{"compound": "gaseous NiClBr", "system": "name: bromochloronickel", "method": "ωB97X-D3(BJ)", "harmonic frequency 1 of 4 (lowest to highest) [cm⁻¹]": 68, "harmonic frequency 2 of 4 (lowest to highest) [cm⁻¹]": 69, "harmonic frequency 3 of 4 (lowest to highest) [cm⁻¹]": 278, "harmonic frequency 4 of 4 (lowest to highest) [cm⁻¹]": 486}
{"compound": "amorphous HfO2 film surface with an areal OH density of 6.7/nm²", "system": "reaction [C6H13S]* + HfCl4 → Cl* + [C6H13S]HfCl3 at a full inhibitor layer of hexanethiol (bound by HexSH + OH* → C6H13S* + H2O; 4.2 per nm²), 1.19 nm² cell", "method": "ωB97M-V//r2SCAN+rVV10", "remark": "not checked against measurements; one patch of a glass that a learned potential made; other bonds change too; the separated products may be too high", "E(separated products) − E(separated reactants) [eV]": 0.53}
{"compound": "amorphous ternary oxide containing indium and gallium in a mole ratio of 1 to 5", "system": "Ga atom (bonded to 4 O; 3.77 Å from the defect) at interstitial H (charge -1; as a hydroxyl; nearest metals Ga at 2.4 Å, Ga at 2.7 Å, In at 2.7 Å, Ga at 2.9 Å and Ga at 3.6 Å)", "method": "r2SCAN", "remark": "such values missed their lab check; a learned potential made the glass; metals trap two of the electrons, and in HSE06 such forms are almost never as stable as charge +1; includes a lasting rearrangement of the glass", "⁷¹Ga quadrupole coupling C_Q (eQV_zz/h) [MHz]": 25.6, "asymmetry parameter of the nuclear quadrupole interaction": 0.68}
{"compound": "a single Rh adatom on Rh(111) with Pt in a quarter of its top layer", "method": "RPBE", "remark": "not checked against measurements; functionals disagree on its spin; the added element's arrangement is assumed", "adatom migration barrier for hopping in the most favourable direction [eV]": 0.182}
{"compound": "the reaction SiFN(CH3)2* → SiN(CH3)2* + F* on Si-terminated TaSi2(10-12)", "method": "r2SCAN+rVV10//rev-vdW-DF2", "remark": "the same calculation in rev-vdW-DF2 missed its lab check", "intrinsic activation energy of the surface step, from the adsorbed reactant [eV]": 1.11}
{"compound": "clean (110) facet of W", "system": "tetrakis(tert-butoxo)hafnium adsorbed, 1.48 nm² cell, gas at 10 Pa", "method": "transition-state theory on r2SCAN+rVV10", "log10 of the equilibrium fractional coverage by the intact molecule at 250 °C, ignoring reactions": 0.0}
{"compound": "aqueous conversion of [CrF2(H2O)3] (square pyramidal, quintet) to [CrF2(H2O)2] (square planar, quintet)", "system": "balanced by liquid water", "method": "r2SCAN-D4/SMD//B3LYP-D4 with no outer waters", "remark": "not checked against measurements", "ΔG° at 25 °C [kJ/mol]": -3.0}
{"compound": "Hf0.5Zr0.5O2 in the monoclinic P21/c structure, Sc content 6.25% of cation sites, oxygen-vacancy content 1.56% compensating and 3.12% uncompensated, per oxygen site", "system": "stress-free, one quasi-random Hf15Zr15Sc2O61 cell", "method": "r2SCAN+rVV10", "remark": "not checked against measurements", "calculated energy band gap (counting any defect levels) [eV]": 1.37}
{"compound": "N on O's site in amorphous InGaZnO4 of low density (4.75 g/cm³)", "system": "at an O site originally bonded to Ga at 1.81 Å, In at 2.05 Å, In at 2.21 Å, Fermi level at the conduction band minimum, against ½N2 and ½O2", "method": "DD-PBE0", "remark": "a learned potential made the glass; not checked against measurements, and a related check on crystals missed; one site in one model; may include the glass's own relaxation", "charged-state formation energy (q = +1) [eV]": 6.81, "charged-state formation energy (q = -1) [eV]": 3.12}
{"compound": "amorphous Al2O3 film surface with an areal OH density of 7.2/nm²", "system": "inhibitor layer of trimethylamine (bound by NMe3 → NMe3*), 1.11 nm² cell", "method": "optB88-vdW//r2SCAN+rVV10", "remark": "r2SCAN+rVV10 missed its lab check on layers' densities and losses; another form might fill its gaps; one patch of a glass that a learned potential made; the slab has a lower form; this layer may not form", "saturation coverage, until sites run out or further molecules gain over 0.5 eV less than the first [molecules per nm²]": 0.9}
{"compound": "Si", "space_group": "Fd-3m", "system": "ordered C-for-Si substitution (1 per 32 Si sites), neutral Si31C cell of symmetry I-43m, in shear on (111) along [11-2], other stresses relaxed", "method": "r2SCAN", "strain along the plane normal under 42% shear [%]": -1.9}
{"compound": "the aqueous cleavage of the Si-N bond of SiF3-N(SiH3)2 (a cluster model of silicon nitride) by H2SO4", "system": "3 further explicit waters, etchant at 1 mol/L, its parts already together, associative path", "method": "LC-ωPBE-D3(BJ)/SMD//B3LYP-D4", "remark": "this method missed its lab check", "Gibbs free energy of association of the separated reactants into the reactant complex at 25 °C [kJ/mol]": 34.0, "ΔG of the first intermediate (adduct) vs. separated reactants at 25 °C [kJ/mol]": 34.5, "G_rel of the 2nd TS (H transfer, 25 °C, reference: reactants at infinite separation) [kJ/mol]": 44.8, "Gibbs free energy change from the separated reactants to the second intermediate, an adduct, at 25 °C [kJ/mol]": 34.0, "Gibbs energy ΔG at 25 °C of the third intermediate (an adduct) referenced to infinitely separated reactants [kJ/mol]": 20.3, "Gibbs energy of the fourth transition state relative to the separated reactants (Si-O forms and H transfer, 25 °C) [kJ/mol]": 42.4}
{"compound": "clean Ta(110) single-crystal surface", "system": "ordered monolayer of the phosphonic acid C18H39O3P (R-PO(OH)2 → RPO3H* + ½ H2, R = octadecyl), 4.35 molecules per nm², 1 per cell", "method": "rev-vdW-DF2", "remark": "this kind of calculation missed its lab check; such tilts were far too large", "off-normal tilt of the molecular chains [deg]": 40}
{"compound": "amorphous Si3N4 with 4.3 NH2 and 4.3 NH per 100 Å² of surface", "system": "hydridodimethylaluminium adsorbed, 1.16 nm² cell", "method": "transition-state theory on r2SCAN+rVV10", "remark": "not checked against measurements; one patch of a glass that a learned potential made; the slab has a lower form", "Arrhenius activation energy of molecular desorption at 250 °C [eV]": 1.75, "log10 of the pre-exponential factor for molecular desorption in s⁻¹ at 250 °C": 18.8, "log10 of the first-order rate constant for molecular desorption in s⁻¹ at 150 °C": -2.0, "log10 of the first-order rate constant for molecular desorption in s⁻¹ at 250 °C": 2.0, "log10 of the first-order rate constant for molecular desorption in s⁻¹ at 350 °C": 4.7, "log10 of the first-order rate constant for molecular desorption in s⁻¹ at 450 °C": 6.6}
{"compound": "amorphous HfO2 on monolayer MoS2", "system": "O atom (bonded to 4 Hf at 2.09 to 2.71 Å; 2.7 Å from the defect's centre; 3.4 Å into the amorphous HfO2 from the interface) at an O dangling bond (backed by one Hf) (charge -1; 2.0 Å into the amorphous HfO2 from the interface) in a stack", "method": "HSE06 ΔSCF on HSE06+D3(BJ) geometries", "remark": "atoms' shifts narrowly missed their lab check; one small model of the interface", "O 1s core-level shift (CLS) referenced to the same atom in the defect-free cell [eV]": -0.25}
{"compound": "free pair of neutral carbon and neon atoms", "system": "lowest electronic state found", "method": "scalar-relativistic r2SCAN", "E_HOMO at R = 0.3 Å [eV]": -4.32, "E_HOMO at R = 0.35 Å [eV]": -3.71, "E_HOMO at R = 0.4 Å [eV]": -3.58, "E_HOMO at R = 0.45 Å [eV]": -3.57, "E_HOMO at R = 0.5 Å [eV]": -3.62, "E_HOMO at R = 0.6 Å [eV]": -3.28}
{"compound": "Sn–O bond cleavage by F⁻ in the tin silicate cluster model Sn(OH)3-OSi(OH)3 in aqueous solution", "system": "3 further explicit waters, etchant at 1 mol/L, a path on which the metal first binds the new group", "method": "ωB97M-V/C-PCM//B3LYP-D4", "remark": "this method missed its lab check; the metal has fewer neighbors than in many solids, so may react far more easily than its film; the metal may hold too few waters; ωB97M-V's barriers on metals are below measured ones; forms with a further bridge, which can be much lower, were left out", "ΔG‡ at 25 °C (maximum rise in G from the reactants or any prior minimum) [kJ/mol]": 32.5, "log10 of the Eyring rate constant per bond (s⁻¹) at 25 °C and 1 M etchant": 7.1}
{"compound": "the reaction CH2CO* → CH2* + CO* on Mo(110)", "method": "rev-vdW-DF2", "C–C separation in the transition state of the bond undergoing scission [Å]": 1.85, "imaginary frequency of the transition state (magnitude, rigid slab) [cm⁻¹]": 323, "net atomic Bader charges summed over the adsorbate in the transition state [e]": -1.26, "zero-point energy correction to the forward activation energy [eV]": -0.08}
{"compound": "hydrogen interstitial in the subsurface region of Nb(110)", "system": "1.6 H atoms/nm², most stable site up to 2.15 Å deep", "method": "BEEF-vdW on rescaled rev-vdW-DF2 geometries", "remark": "the same calculation in rev-vdW-DF2 missed its lab check on pure metals", "absorption energy of H relative to ½ H2(g) (negative = exothermic) [eV]": -0.06, "relative energy (on-surface hydrogen taken as zero) [eV]": 0.73}
{"compound": "amorphous SiO2 film surface with an areal OH density of 4.1/nm²", "system": "reaction [CH3O3S]* + MoO2Cl2 → Cl* + [CH3O3S]MoO2Cl at a full inhibitor layer of methanesulfonic acid (bound by MeSO3H + OH* → CH3SO3* + H2O; 3.4 per nm²), less one molecule per cell,, 1.45 nm² cell", "method": "r2SCAN+rVV10", "remark": "one patch of a glass that a learned potential made; the slab has a lower form", "d(Mo–O) of the reacting pair at the TS [Å]": 2.65, "d(Cl–Si) of the reacting pair at the TS [Å]": 2.27, "d(Mo–Cl) of the reacting pair at the TS [Å]": 2.68, "d(O–Si) of the reacting pair at the TS [Å]": 2.08}
{"compound": "amorphous ternary oxide containing indium and gallium in a mole ratio of 1 to 1", "system": "O atom (bonded to 1 In and 2 Ga; to 2 In and 2 Ga without the defect; 2.91 Å from the defect) at an O vacancy holding two H (charge 0; as two H on metals; the missing O was bonded to 2 In and 1 Ga; nearest metals Ga at 1.9 Å, In at 2.1 Å, In at 2.2 Å, Ga at 3.6 Å and In at 3.7 Å)", "method": "LAK on r2SCAN geometries", "remark": "such values missed their lab check; a learned potential made the glass", "nuclear quadrupole coupling constant C_Q of ¹⁷O [MHz]": 4.08}
{"compound": "saddle point of the gas-phase HfI4 + Si(NH2)4 → Hf(NH2)I3 + SiI(NH2)3 reaction", "system": "singlet path; second reactant: a molecular model of an amino group; surface modeled: silicon nitride", "method": "ωB97X-D3(BJ)", "remark": "another of the model's groups binds in the highest saddle, which may lie too low", "breaking Hf–I bond length [Å]": 4.27, "order of the breaking hafnium-iodine bond from Mayer analysis": 0.09, "breaking Si–N bond length [Å]": 1.78, "order of the breaking silicon-nitrogen bond from Mayer analysis": 0.95, "distance between the Hf and N atoms of the bond being made [Å]": 2.27, "Mayer bond order of the developing hafnium–nitrogen bond": 0.60}
{"compound": "H interstitial in amorphous Ga-Zn-O (Ga:Zn = 1:2)", "system": "mean over O sites bonded to 2 Ga + 1 Zn", "method": "r2SCAN", "remark": "a learned potential made the glass; not checked against measurements", "ΔE vs the average O site for the +1 charge state [eV]": 0.21}
{"compound": "gas-phase reaction Lu(OEt)3 → Lu(OEt)2 + OEt", "method": "a collision-limit estimate on PBE0-D3(BJ)", "remark": "not checked against measurements", "log10 of the upper-bound first-order rate constant (s⁻¹) in the high-pressure limit at 200 °C": -28.0, "log10 of the upper-bound first-order rate constant (s⁻¹) in the high-pressure limit at 300 °C": -19.9, "log10 of the upper-bound first-order rate constant (s⁻¹) in the high-pressure limit at 400 °C": -14.2}